Simulation summary

Compound	Space group	Case	Method	Result
K2Ba4Sn7Sb2O24	#2	temperature: 300	DFT (r2SCAN)	largest principal value of the r2SCAN BTE lattice thermal conductivity tensor at 300 K 5.24 W m⁻¹ K⁻¹; isotope-pure κ_ph at T = 300 K, averaged over directions (BTE, r2SCAN) 3.54 W m⁻¹ K⁻¹; 4-phonon to total scattering rate ratio for heat-carrying modes (phonon BTE, r2SCAN, 300 K) 5.2 %; phonon mean free path at 50% cumulative lattice thermal conductivity at 300 K (BTE, r2SCAN) 35.6 nm; r2SCAN-BTE κ_l ∥ a at 300 K 1.85 W m⁻¹ K⁻¹; lattice contribution to the thermal conductivity along b at 300 K (Boltzmann transport, r2SCAN meta-GGA) 3.54 W m⁻¹ K⁻¹
beta-tantalum heminitride	-	-	r2SCAN, with independent particles	imaginary part of the film's refractive index at 365 nm 2.69; film n at 365 nm 3.00
Ba3LaAlTiO8	Pc	temperature: 300	DFT (r2SCAN)	κ_lat along the highest-conductivity axis (T = 300 K, r²SCAN) 1.34 W m⁻¹ K⁻¹; isotope-pure κ_ph at T = 300 K, averaged over directions (BTE, r2SCAN) 1.22 W m⁻¹ K⁻¹; 4-phonon to total scattering rate ratio for heat-carrying modes (phonon BTE, r2SCAN, 300 K) 11.9 %; phonon mean free path at 50% cumulative lattice thermal conductivity at 300 K (BTE, r2SCAN) 19.5 nm; r2SCAN-BTE κ_l ∥ a at 300 K 1.12 W m⁻¹ K⁻¹; lattice contribution to the thermal conductivity along b at 300 K (Boltzmann transport, r2SCAN meta-GGA) 1.34 W m⁻¹ K⁻¹
Ta5Nb3O12 (10-11) surface	#146	-	DFT (r2SCAN)	surface energy γ 1.1 J m-2
Zn3ZrTi2N6	Cmc21	-	r2SCANh	atomic volume 11 Å³/atom
Cd3ZnSe4	#215	-	AMSET without the carriers' screening of phonons (r2SCAN's bands fitted to HSE06's, with spin-orbit coupling)	n-type carrier mobility at 600 K computed with AMSET 161 cm² V⁻¹ s⁻¹; n-type PF_max at 600 K calculated with AMSET 3.9 μW/(cm K²); AMSET-predicted Seebeck coefficient α at 600 K for 10¹⁹ cm⁻³ electron doping -143 μV/K; maximum n-type thermoelectric figure of merit at 600 K for an assumed κ_L 0.20; μ_e (AMSET, 600 K, second-best axis) 161 cm² V⁻¹ s⁻¹; polar optical phonon scattering rate of electrons in the pure crystal at 600 K 78.4 per ps
BaZrS3 (barium zirconium trisulfide)	#194	-	r2SCAN+U	volumetric mass density 4.17 g/cm3; energy relative to competing phases 44 meV/atom
YAg3OBr3Cl	#129	-	DFT (r2SCAN)	theoretical bandgap 1.3 eV
ReAsS	#31	-	r2SCAN+rVV10	bulk modulus 173 GPa
YBiB15C11N15H26Te3	#1	-	r2SCAN with spin-orbit coupling	r2SCAN Rashba fraction of the CBM spin texture 100 %; r²SCAN single-axis weight of the spin polarisation at the bottom of the conduction band 53 %; r2SCAN overall share of conduction-band-edge spins along a single axis 53 %; r2SCAN VBM valley splitting 0.000 meV
CuScS2	P3m1	temperature: 300	Boltzmann equation in PET-MAD, on a structure that the potential relaxed and DFT didn't	off-diagonal share of the lattice thermal conductivity at 300 K in an MLIP-based BTE calculation 3.24 %; relative weight of the four-phonon channel in the scattering of phonons that carry heat, from MLIP-based Boltzmann transport at 300 K 11.1 %; phonon mean free path at which the normalized cumulative κ_L reaches 0.5 (BTE with an MLFF, T = 300 K) 46.4 nm; lattice thermal conductivity κ_a at 300 K (Boltzmann transport, ML potential) 4.77 W m⁻¹ K⁻¹; κ_ph,b (300 K, MLIP + BTE) 4.77 W m⁻¹ K⁻¹; phonon thermal conductivity along the c axis at 300 K from the BTE with an ML potential 3.69 W m⁻¹ K⁻¹
Zr2CoNiGeSb	R3m	-	DFT (r2SCAN)	magnetic moment per atom 0.0 μ_B/atom